crystal; symmetry; theory; result
V3Cr2IrSi2; Pmm2; r2SCAN; "mass per unit volume 8.34 g cm⁻³; energy relative to competing phases 65 meV/atom; atomization energy per atom 5.15 eV atom⁻¹; density of states at the Fermi level 0.59 per eV per atom"
ErS₂; No. 129; r2SCAN; "mass per unit volume 6.68 g cm⁻³; energy relative to competing phases 98 meV/atom; density of states at the Fermi level 0.14 per eV per atom"
AcRa₂SbO₆; No. 225; r2SCAN; "mass per unit volume 8.57 g cm⁻³; atomization energy per atom 5.36 eV atom⁻¹"
TlCs₂F₅; No. 71; r2SCAN; "mass per unit volume 4.52 g cm⁻³; energy relative to competing phases 83 meV/atom; atomization energy per atom 3.48 eV atom⁻¹"
Ni₂MnMg; No. 225; r2SCAN; "mass per unit volume 6.36 g cm⁻³; energy relative to competing phases 17 meV/atom; atomization energy per atom 3.77 eV atom⁻¹; density of states at the Fermi level 0.20 per eV per atom"
GaLiCs₂F₆; No. 164; r²SCAN+rVV10; "mass per unit volume 4.62 g cm⁻³; energy relative to competing phases -23 meV/atom; atomization energy per atom 4.28 eV atom⁻¹"
PbTlKBr₄; No. 74; r2SCAN; "mass per unit volume 4.37 g cm⁻³; energy relative to competing phases 53 meV/atom; atomization energy per atom 2.85 eV atom⁻¹"
Ti₂K₂O₃S₂; No. 12; r²SCAN+rVV10; "mass per unit volume 2.79 g cm⁻³; energy relative to competing phases 37 meV/atom; atomization energy per atom 5.38 eV atom⁻¹"